Computed values

Task: estimate the GGA-PBEsol result for NiPtRu2Si4 in Pm (remark: doubtful: it includes the strain energy of another functional's geometry).
Answer: energy of formation -0.68 eV/atom